First-principles data

amorphous multicomponent oxide with In, Ga and Zn cations in a mole ratio of 1:1:2, O atom (bonded to 2 In and 2 Zn; 3.36 Å from the defect) at an O vacancy holding one H (charge +1; as H on metal; the missing O was bonded to 1 Ga and 2 Zn; nearest metals Ga at 1.8 Å, Zn at 2.0 Å, Zn at 2.5 Å, Zn at 3.5 Å and Zn at 3.7 Å) by LAK on r2SCAN geometries (remark: such values missed their lab check; a learned potential made the glass) -> electric quadrupole coupling constant C_Q of the O-17 nucleus 2.25 MHz
amorphous In-Ga-Zn oxide (In:Ga:Zn = 2:1:2), O atom (bonded to 3 Zn at 1.90 to 1.94 Å), defect-free, quenched sample 3 by LAK on r2SCAN geometries (remark: such values missed their lab check; a learned potential made the glass) -> electric quadrupole coupling constant C_Q of the O-17 nucleus 2.62 MHz
a-InGaZnO4 obtained at a quenching rate of 3 K ps⁻¹, O atom (neighbours Ga at 1.94 Å (which has 5 O), Zn at 2.06 Å (4 O), In at 2.25 Å (5 O), In at 2.31 Å (5 O); 2.73 Å from the defect) at an O vacancy holding one H (charge +1; as H on metal; the missing O was bonded to 3 In and 1 Zn; nearest metals Zn at 2.0 Å, In at 2.0 Å, In at 2.7 Å, In at 3.1 Å and Ga at 3.3 Å) by HSE06 on r2SCAN geometries (remark: such values missed their lab check; a learned potential made the glass) -> electric quadrupole coupling constant C_Q of the O-17 nucleus -3.08 MHz, electric-field-gradient (EFG) asymmetry η 0.63
amorphous InZnO_x (In/Zn = 1/3), O atom (bonded to 4 Zn; 3.42 Å from the defect) at interstitial H (charge -1; as H on metal; nearest metals Zn at 1.6 Å, Zn at 1.9 Å, In at 2.7 Å, Zn at 2.9 Å and Zn at 2.9 Å) by r2SCAN (remark: such values missed their lab check; a learned potential made the glass; usually not the lowest form at this charge; includes a lasting rearrangement of the glass) -> electric quadrupole coupling constant C_Q of the O-17 nucleus 1.53 MHz, electric-field-gradient (EFG) asymmetry η 0.59
amorphous multicomponent oxide with In, Ga and Zn cations in a mole ratio of 1:3:6, O atom (bonded to 4 Zn; 3.12 Å from the defect) at an O vacancy (charge 0; the missing O was bonded to 1 Ga and 3 Zn; nearest metals Zn at 1.4 Å, Zn at 1.6 Å, Zn at 2.0 Å, Ga at 2.5 Å and Zn at 2.9 Å) by r2SCAN (remark: such values missed their lab check; a learned potential made the glass) -> electric quadrupole coupling constant C_Q of the O-17 nucleus 1.53 MHz, electric-field-gradient (EFG) asymmetry η 0.87
amorphous multicomponent oxide with In, Ga and Zn cations in a mole ratio of 1:1:4, O atom (bonded to 1 Ga and 2 Zn at 1.85 to 1.98 Å), pristine, quenched model 3 by HSE06 on r2SCAN geometries (remark: such values missed their lab check; a learned potential made the glass; the sign means little, as η is near 1) -> electric quadrupole coupling constant C_Q of the O-17 nucleus 3.77 MHz
amorphous multicomponent oxide with In, Ga and Zn cations in a mole ratio of 2:2:1, O atom (bonded to 1 In, 1 Ga and 1 Zn at 1.80 to 2.08 Å), pristine, quenched model 8 by r2SCAN with semicore states (remark: such values missed their lab check; a learned potential made the glass) -> electric quadrupole coupling constant C_Q of the O-17 nucleus 5.09 MHz
amorphous InGaO_x (In/Ga = 1/1), O atom (bonded to 1 In and 2 Ga; 1.79 Å from the defect) at interstitial H (charge +1; as a hydroxyl; nearest metals Ga at 2.4 Å, In at 2.7 Å, In at 2.8 Å, Ga at 3.1 Å and Ga at 3.3 Å) by r2SCAN (remark: such values missed their lab check; a learned potential made the glass) -> electric quadrupole coupling constant C_Q of the O-17 nucleus 4.23 MHz, electric-field-gradient (EFG) asymmetry η 0.46
amorphous In-Ga oxide (In:Ga = 2:1), O atom (bonded to 3 In and 1 Ga; 2.87 Å from the defect) at interstitial H (charge -1; as H on metal; nearest metals In at 1.8 Å, In at 2.2 Å, Ga at 2.3 Å, In at 2.6 Å and Ga at 3.5 Å) by r2SCAN (remark: such values missed their lab check; a learned potential made the glass; usually not the lowest form at this charge) -> electric quadrupole coupling constant C_Q of the O-17 nucleus 3.34 MHz, electric-field-gradient (EFG) asymmetry η 0.10
amorphous multicomponent oxide with In, Ga and Zn cations in a mole ratio of 2:1:3, O atom (bonded to 2 In and 1 Zn; 3.88 Å from the defect) at interstitial H (charge -1; as a hydroxyl; nearest metals Zn at 2.3 Å, Zn at 2.4 Å, Zn at 2.5 Å, In at 2.5 Å and Zn at 2.7 Å) by r2SCAN (remark: such values missed their lab check; a learned potential made the glass; it may ionize in a larger cell; metals trap two of the electrons, and in HSE06 such forms are almost never as stable as charge +1; includes a lasting rearrangement of the glass) -> electric quadrupole coupling constant C_Q of the O-17 nucleus 5.61 MHz, electric-field-gradient (EFG) asymmetry η 0.33
amorphous GaZnO_x (Ga/Zn = 1/5), O atom (bonded to 4 Zn; 3.08 Å from the defect) at interstitial H (charge -1; as H on metal; nearest metals Zn at 1.6 Å, Zn at 2.7 Å, Zn at 2.8 Å, Zn at 3.0 Å and Zn at 3.2 Å) by r2SCAN (remark: such values missed their lab check; a learned potential made the glass; usually not the lowest form at this charge; includes a lasting rearrangement of the glass) -> electric quadrupole coupling constant C_Q of the O-17 nucleus -1.72 MHz, electric-field-gradient (EFG) asymmetry η 0.85
amorphous multicomponent oxide with In, Ga and Zn cations in a mole ratio of 2:1:1, O atom (bonded to 1 In and 3 Zn; 1.99 Å from the defect) at interstitial H (charge -1; as a hydroxyl; nearest metals In at 2.6 Å, Zn at 2.6 Å, In at 2.6 Å, In at 2.6 Å and Zn at 2.7 Å) by HSE06 on r2SCAN geometries (remark: such values missed their lab check; a learned potential made the glass; it may ionize in a larger cell; metals trap two of the electrons, and in HSE06 such forms are almost never as stable as charge +1) -> electric quadrupole coupling constant C_Q of the O-17 nucleus -2.34 MHz
amorphous multicomponent oxide with In, Ga and Zn cations in a mole ratio of 5:1:6, O atom (bonded to 3 In and 1 Zn; 3.32 Å from the defect) at interstitial H (charge -1; as H on metal; nearest metals In at 1.9 Å, Zn at 1.9 Å, Zn at 2.4 Å, In at 2.5 Å and Ga at 3.2 Å) by LAK on r2SCAN geometries (remark: such values missed their lab check; a learned potential made the glass; usually not the lowest form at this charge) -> electric quadrupole coupling constant C_Q of the O-17 nucleus 1.63 MHz
amorphous In-Ga-Zn oxide (In:Ga:Zn = 3:1:1), O atom (of a hydroxyl; neighbours In at 2.24 Å (which has 5 O), In at 2.33 Å (6 O), In at 2.37 Å (6 O), Zn at 2.49 Å (5 O); H at 0.972 Å; 0.97 Å from the defect) at interstitial H (charge +1; as a hydroxyl; nearest metals Zn at 2.5 Å, In at 2.7 Å, Zn at 2.7 Å, In at 2.8 Å and Zn at 2.8 Å) by r2SCAN (remark: such values missed their lab check; a learned potential made the glass) -> electric quadrupole coupling constant C_Q of the O-17 nucleus -6.94 MHz, electric-field-gradient (EFG) asymmetry η 0.21
amorphous multicomponent oxide with In, Ga and Zn cations in a mole ratio of 1:4:1, O atom (bonded to 1 In and 2 Ga at 1.83 to 2.25 Å), pristine, quenched model 1 by r2SCAN (remark: such values missed their lab check; a learned potential made the glass) -> electric quadrupole coupling constant C_Q of the O-17 nucleus 5.26 MHz, electric-field-gradient (EFG) asymmetry η 0.81
amorphous In2O3, O atom (bonded to 4 In; 2.63 Å from the defect) at an O vacancy (charge +2; the missing O was bonded to 4 In; nearest metals In at 2.0 Å, In at 2.4 Å, In at 2.5 Å, In at 2.7 Å and In at 3.2 Å) by LAK on r2SCAN geometries (remark: such values missed their lab check; a learned potential made the glass; includes a lasting rearrangement of the glass) -> electric quadrupole coupling constant C_Q of the O-17 nucleus 1.97 MHz
amorphous GaZnO_x (Ga/Zn = 1/1), O atom (neighbours Ga at 1.86 Å (which has 5 O), Zn at 1.93 Å (4 O), Zn at 1.95 Å (5 O); 3.22 Å from the defect) at an O vacancy (charge +2; the missing O was bonded to 1 Ga and 3 Zn; nearest metals Ga at 2.5 Å, Zn at 2.6 Å, Zn at 2.7 Å, Zn at 2.8 Å and Ga at 3.6 Å) by LAK on r2SCAN geometries (remark: such values missed their lab check; a learned potential made the glass; includes a lasting rearrangement of the glass) -> electric quadrupole coupling constant C_Q of the O-17 nucleus -2.73 MHz, electric-field-gradient (EFG) asymmetry η 0.34
amorphous multicomponent oxide with In, Ga and Zn cations in a mole ratio of 3:1:2, O atom (bonded to 1 In, 1 Ga and 2 Zn at 1.91 to 2.13 Å), pristine, quenched model 2 by LAK on r2SCAN geometries (remark: such values missed their lab check; a learned potential made the glass) -> electric quadrupole coupling constant C_Q of the O-17 nucleus -2.01 MHz
amorphous GaZnO_x (Ga/Zn = 5/1), O atom (bonded to 3 Ga; 2.98 Å from the defect) at an O vacancy holding one H (charge +1; as H on metal; the missing O was bonded to 3 Ga; nearest metals Ga at 1.8 Å, Ga at 2.2 Å, Ga at 2.4 Å, Ga at 3.3 Å and Ga at 3.5 Å) by r2SCAN (remark: such values missed their lab check; a learned potential made the glass) -> electric quadrupole coupling constant C_Q of the O-17 nucleus 5.96 MHz, electric-field-gradient (EFG) asymmetry η 0.32
amorphous multicomponent oxide with In, Ga and Zn cations in a mole ratio of 4:1:1, O atom (bonded to 4 In; 3.00 Å from the defect) at interstitial H (charge -1; as a hydroxyl; nearest metals In at 2.5 Å, Zn at 2.6 Å, In at 2.7 Å, In at 2.7 Å and In at 3.0 Å) by r2SCAN (remark: such values missed their lab check; a learned potential made the glass; it may ionize in a larger cell; metals trap two of the electrons, and in HSE06 such forms are almost never as stable as charge +1) -> electric quadrupole coupling constant C_Q of the O-17 nucleus 3.01 MHz, electric-field-gradient (EFG) asymmetry η 0.20
amorphous multicomponent oxide with In, Ga and Zn cations in a mole ratio of 1:3:2, O atom (bonded to 1 In and 2 Ga; to 1 In, 1 Ga and 1 Zn without the defect; 2.31 Å from the defect) at an O vacancy (charge +2; the missing O was bonded to 1 In and 2 Ga; nearest metals Ga at 2.2 Å, In at 2.6 Å, Ga at 3.0 Å, Zn at 3.4 Å and In at 3.5 Å) by HSE06 on r2SCAN geometries (remark: such values missed their lab check; a learned potential made the glass; includes a lasting rearrangement of the glass) -> electric quadrupole coupling constant C_Q of the O-17 nucleus 5.73 MHz
amorphous In-Ga-Zn oxide (In:Ga:Zn = 1:2:1), O atom (bonded to 1 In and 2 Ga; 3.74 Å from the defect) at an O vacancy (charge +2; the missing O was bonded to 2 Ga and 1 Zn; nearest metals Zn at 2.1 Å, Ga at 2.7 Å, Ga at 2.9 Å, Ga at 3.3 Å and Ga at 3.3 Å) by LAK on r2SCAN geometries (remark: such values missed their lab check; a learned potential made the glass; includes a lasting rearrangement of the glass) -> electric quadrupole coupling constant C_Q of the O-17 nucleus 5.23 MHz
amorphous multicomponent oxide with In, Ga and Zn cations in a mole ratio of 2:3:1, O atom (bonded to 2 Ga and 1 Zn; 3.41 Å from the defect) at an O vacancy (charge +2; the missing O was bonded to 2 Ga and 1 Zn; nearest metals Zn at 1.6 Å, Ga at 2.4 Å, Ga at 2.7 Å, Zn at 3.5 Å and Ga at 3.5 Å) by r2SCAN (remark: such values missed their lab check; a learned potential made the glass) -> electric quadrupole coupling constant C_Q of the O-17 nucleus 6.43 MHz, electric-field-gradient (EFG) asymmetry η 0.53
amorphous InZnO_x (In/Zn = 2/1), O atom (bonded to 3 In and 1 Zn; 3.77 Å from the defect) at interstitial H (charge +1; as a hydroxyl; nearest metals Zn at 2.7 Å, In at 2.7 Å, In at 2.9 Å, Zn at 3.0 Å and In at 3.2 Å) by r2SCAN (remark: such values missed their lab check; a learned potential made the glass) -> electric quadrupole coupling constant C_Q of the O-17 nucleus 2.66 MHz, electric-field-gradient (EFG) asymmetry η 0.62